Calculated properties

Within ωB97X-D3(BJ), a reaction intermediate of IrHF₅ + BH₃ → IrH₂F₄ + BH₂F (ligand exchange, gas phase) (quartet, whose only reacting bonds are the old B-H and the new B-F) is found to have a B–F distance (bond formed in the reaction) of 1.38 Å and a B–F Mayer BO (bond made in the reaction) of 0.91.